Simulation summary

Formula & Space group & System & Theory & Result \\
\hline
monoclinic Al3BAs2P2 & #8 & - & GAM & static dielectric constant ε_0 11 \\
cubic MgZrPd2 intermetallic & #225 & (110) facet, 11.4 Å film & PET-MAD-S 1.6 (machine-learned potential) & surface energy 1.4 J m-2 \\